Compound  Space group  System  Theory  Remark  Result
InAuAs2 (indium gold arsenide)  P2/m  -  r2SCAN+SOC  -  density of states within about 0.2 eV of the Fermi level 0.362 states/eV per atom
YAgSi  P-6m2  -  DFT (PBEsol)  -  density 6.351 g/cm³; mean distance to the nearest neighbour 2.707 Å; lattice constant a 4.359 Å; lattice constant c 3.572 Å; mean distance from the Ag site to its 3 nearest neighbours 2.517 Å
TaMoSSe3  P3m1  -  rVV10  -  density of states within about 0.2 eV of the Fermi level 0.484 states/eV per atom; shear modulus (Hill average) 26.51 GPa; Young's modulus (Hill average) 67.63 GPa; elastic constant C11 160.8 GPa; elastic constant C12 47.52 GPa; elastic constant C13 12.71 GPa
Zr2Nb4C3 (zirconium niobium carbide)  P-3m1  keeping the Ti2Nb4C3 lattice  DFT (PBEsol)  -  density of states within about 0.2 eV of the Fermi level 0.679 states/eV per atom
SrSc2Te4 (strontium scandium telluride)  P2/m  -  DFT (r2SCAN)  -  formation energy -1.61 eV per atom
Cs2MgCdAsP  I212121  -  PET-MAD-S 1.6 (machine-learned potential)  -  transverse speed of sound in a polycrystal 1.898 km/s; elastic Debye temperature 200.0 K
intermetallic YPdZn4  R3m  -  r2SCAN-L  -  formation energy -0.38 eV per atom
RbHgInF6 (rubidium mercury indium fluoride)  P312  keeping the RbHgScF6 lattice  hybrid DFT (HSE06)  -  calculated smallest direct gap 5.038 eV
Lu2ScCo3C6 (lutetium scandium cobalt carbide)  C2  -  DFT (r2SCAN)  -  density 8.091 g/cm³; mean distance to the nearest neighbour 1.793 Å; lattice constant a 8.089 Å; lattice constant b 5.874 Å; lattice constant c 5.574 Å; β of the conventional cell 94.00 °
RuNi2Si3 (ruthenium nickel silicide)  P4/mmm  -  DFT (r2SCAN)  -  density 7.321 g/cm³; mean distance to the nearest neighbour 2.445 Å; lattice constant a 2.907 Å; lattice constant c 8.123 Å; mean distance from the Si site to its 14 nearest neighbours 2.625 Å
SrCdSi (strontium cadmium silicide)  P6_3/mmc  keeping the SrZnSi lattice  DFT-LDA  -  density of states within about 0.2 eV of the Fermi level 0.346 states/eV per atom
Hf3TaC4 (hafnium tantalum carbide)  Pmmm  -  PET-OMAD-S (machine-learned potential)  without LO-TO splitting  highest zone-center phonon frequency 671 cm⁻¹
Mg2Bi2AsP  C2  -  SCAN+rVV10  -  formation energy -0.18 eV per atom
anti-NiAs-type niobium nitride  -  [1-100] axis strained uniaxially by +0.75%  TPSS  -  density of states within about 0.2 eV of the Fermi level 0.203 states/eV per atom; mean Fermi velocity 4.425 10⁵ m/s
TiHfCu2Ge4 (titanium hafnium copper germanide)  P4mm  -  DFT (PBEsol)  -  calculated band gap 0.00 eV
SnTaNbO6 (tin tantalum niobium oxide)  Cm  biaxially strained by +0.5% in the (001) plane  Hartree-Fock  doubtful: it relaxed to a cell whose proportions differ from the given one's by over 8%  calculated smallest direct gap 10.77 eV
BaW2Se6 (barium tungsten selenide)  C2/m  -  hybrid DFT (HSE06)  -  formation energy -0.70 eV per atom
MgZn5O6 (magnesium zinc oxide)  P-3m1  -  mBEEF  doubtful: the cell isn't fully relaxed  hole mass (harmonic mean over directions) 1.155 m_e
CdCN2 (cadmium cyanamide)  R-3m  biaxially strained by -1% in the (0001) plane  DFT (PBEsol)  -  calculated smallest direct gap 2.436 eV
TiRhZn  P-3m1  -  DFT (r2SCAN)  -  volume 14.4 Å³ per atom
Ge3Si7  R3m  -0.75% biaxial strain in the (0001) plane  hybrid DFT (HSE06)  -  strain normal to the (0001) plane 0.299 %
YFe2SiP  I4mm  -  DFT-LDA  doubtful: it includes the strain energy of another functional's geometry  formation energy -1.06 eV per atom
In2AlBAs4  Amm2  under 3 GPa  DFT (r2SCAN)  -  lowest optical phonon at the zone centre (negative if imaginary) 44.15 cm⁻¹
Ag2FeBr4 (silver iron bromide)  Cmmm  -  DFT (PBEsol)  -  volume 25.0 Å³ per atom